First-principles data

[DD-PBE0] substitutional nitrogen impurity (N_O) in amorphous InGaZnO4 prepared by melt quenching at 3 K/ps, at an O site originally bonded to Ga at 1.87 Å, Zn at 2.06 Å, In at 2.12 Å (remark: a learned potential made the glass; not checked against measurements, and a related check on crystals missed; one site in one model): transition level below conduction band (+1/-1) = 1.48 eV, transition level above valence band (+1/-1) = 1.95 eV